{"compound": "Cd2AgZn", "space_group": "Pm", "method": "PBEsol", "longitudinal speed of sound in a polycrystal [km/s]": 3.345, "transverse speed of sound in a polycrystal [km/s]": 1.307, "elastic Debye temperature [K]": 168.7}